- Pt6Ba2GeAs [R-3m, No. 166], Pb replacing As, 1 in 4: DFT-HSE06 density of electronic states g(E) within roughly 0.4 eV on either side of the Fermi level 0.274 states/eV per atom
- titanium disilicide [P3212, No. 153], Ir replacing Ti, 1 in 9: r²SCAN+SOC density of electronic states g(E) within roughly 0.4 eV on either side of the Fermi level 0.337 states/eV per atom
- Mg3Y3IrCuZn [P3], neutral Mg-on-Y antisite, 27-atom cell: DFT-HSE06 density of electronic states g(E) within roughly 0.4 eV on either side of the Fermi level 0.608 states/eV per atom
- Ca6AgGa5 [Cmmm], neutral Ca vacancy (next to 2 Ag and 6 Ga), 36-atom cell: r²SCAN+rVV10 density of electronic states g(E) within roughly 0.4 eV on either side of the Fermi level 0.482 states/eV per atom
- Sc4SbS2 [P21/m], B substituting for S, 1 in 8: DFT-r2SCAN density of electronic states g(E) within roughly 0.4 eV on either side of the Fermi level 0.550 states/eV per atom
- CoNi2Cu3Al6 intermetallic [Cmmm, No. 65]: DFT-PBEsol density of electronic states g(E) within roughly 0.4 eV on either side of the Fermi level 0.328 states/eV per atom, near-E_F spin polarization -1.21 %, maximum local spin moment 0.115 μB
- Hf2Nb2TiC5 [R3m], Mn substituting for Ti, 1 in 4: DFT-r2SCAN (remark: doubtful) density of electronic states g(E) within roughly 0.4 eV on either side of the Fermi level 0.277 states/eV per atom, cell spin magnetic moment 2.278 μB, maximum local spin moment 2.700 μB
- platinum sesquisulfide [R-3m, No. 166], Cu replacing Pt (3-fold site), 1 in 12: DFT-HSE06 density of electronic states g(E) within roughly 0.4 eV on either side of the Fermi level 0.182 states/eV per atom
- yttrium bismuth telluride (Y5Bi4Te) [I4/m, No. 87]: EV93 (remark: doubtful) density of electronic states g(E) within roughly 0.4 eV on either side of the Fermi level 0.304 states/eV per atom
- lanthanum platinum phosphide (La2Pt8P) [Cm, No. 8], neutral Pt vacancy (site 1 of 5), 33-atom cell: MS-PBEl density of electronic states g(E) within roughly 0.4 eV on either side of the Fermi level 0.455 states/eV per atom
- platinum telluride (Pt3Te8) [R-3, No. 148]: DFT (LDA) density of electronic states g(E) within roughly 0.4 eV on either side of the Fermi level 0.484 states/eV per atom
- Sc6As2Te3Se [C2/m], neutral Sc vacancy (next to 1 As, 2 Se and 3 Te), 36-atom cell: DFT-PBEsol density of electronic states g(E) within roughly 0.4 eV on either side of the Fermi level 0.446 states/eV per atom